Crystal  Space group  System  Functional  Remark  Surface energy [J/m2]
LaIr2B2C  I4/mmm  (112) surface  r²SCAN  -  1.58
Ac2ScSiAs  P4/nmm  (001) surface  r²SCAN  -  0.54
sulvanite-type Cu₃TaTe₄(100) surface  -  -  r²SCAN+D4  -  0.52
ScTiPt₂(331) surface  Fm3̄m  -  r²SCAN+rVV10  -  1.62
SrNiN(001) surface  P4₂/mmc  spin polarization neglected  r²SCAN  -  1.22
Ag₂HfBr₆(0001) surface  R3̄  -  r²SCAN+D4  -  0.08
WSi₂O₇(111̄) surface  P2  -  r²SCAN+rVV10  may be polar  1.28
CrIr₃(110) surface  Pm3̄m  -  GGA-PBE  -  2.94
ZrW(100) surface  Pm3̄m  -  GGA-PBE  -  2.03
ordered Ba₀.₅Sr₀.₅Cu₄(010) surface  Cmcm  -  GGA-PBE  -  0.30
Ca3AuN  Pm-3m  (100) surface  GGA-PBE  -  0.59
LiBa₂LuSi₂(021) surface  Pmc2₁  -  r²SCAN+rVV10  may be polar  0.84
La2Ni2In  Cmmm  (111) surface, no spin  GGA-PBE  -  0.84
WSiAs(201̄) surface  C2/m  -  r²SCAN+rVV10  -  1.40
ordoñezite (ZnSb₂O₆)  -  (101) slab  r²SCAN+rVV10  -  1.66
LiZrGa₂(111) surface  P4/mmm  -  r²SCAN+rVV10  -  1.70
BaTh₂Au₂(110) surface  I4/mmm  -  r²SCAN  -  0.89
KGaI₂(010) surface  Cmcm  -  r²SCAN+rVV10  -  0.15
Cs2Pd3Hg4Pb  R-3m  (0001) surface  r²SCAN  -  0.07
wolframite-type GaTaO₄(111̄) surface  P2/c  -  r²SCAN  -  1.04
Cs₂Pd₃Hg₄Bi(0001) surface  R3̄m  -  r²SCAN  -  0.07
RbCu₆Sb₂(0001) surface  R3̄m  alternative termination  r²SCAN  perhaps lowered by a distortion  0.45
MgGeTe₂(101̄2) surface  P3̄m1  -  r²SCAN+rVV10  -  0.43
NbMo₂Re(011) surface  Immm  -  r²SCAN+rVV10  -  3.70